Simulation summary

| crystal | symmetry | theory | mean Li Bader volume [Å3] | mean Ce Bader volume [Å3] | mean U Bader volume [Å3] | mean S Bader volume [Å3] |
|---|---|---|---|---|---|---|
| monoclinic CeLi$_{3}$S$_{6}$U$_{2}$ | #12 | r2SCAN | 4.0 | 20.1 | 20.8 | 31.3 |